DFT results

1. Ga2MgSiN4 (I-42m, No. 121): HSE06 with spin-orbit coupling where it matters, at 300 K electron density-of-states effective mass (HSE06) 0.30 m_0
2. pyrochlore erbium hafnate: HSE06 with spin-orbit coupling where it matters, at 300 K (remark: without spin-orbit coupling) electron density-of-states effective mass (HSE06) 0.58 m_0
3. spinel Rh2MgO4 (Fd-3m, No. 227): HSE06 with spin-orbit coupling where it matters, at 300 K electron density-of-states effective mass (HSE06) 2.05 m_0
4. GaV3O9 (P21/m): HSE06 with spin-orbit coupling where it matters, at 300 K electron density-of-states effective mass (HSE06) 2.02 m_0
5. olivine-type MgCaGeO4: HSE06 with spin-orbit coupling where it matters, at 300 K electron density-of-states effective mass (HSE06) 0.43 m_0
6. Nb4Ti3Ba8O24 (P-3m1, No. 164), carriers: electrons: HSE06 with spin-orbit coupling where it matters, at 300 K electron density-of-states effective mass (HSE06) 1.60 m_0
7. weberite-type TaHo3O7: HSE06 with spin-orbit coupling where it matters, at 300 K (remark: without spin-orbit coupling) electron density-of-states effective mass (HSE06) 1.56 m_0
8. cubic double perovskite lead magnesium tungstate: HSE06 with spin-orbit coupling where it matters, at 300 K electron density-of-states effective mass (HSE06) 1.68 m_0
9. CdSr3O4 (Pm-3m, No. 221): HSE06 with spin-orbit coupling where it matters, at 300 K electron density-of-states effective mass (HSE06) 0.24 m_0
10. mullite-type Al4Bi2O9: HSE06 with spin-orbit coupling where it matters, at 300 K electron density-of-states effective mass (HSE06) 0.69 m_0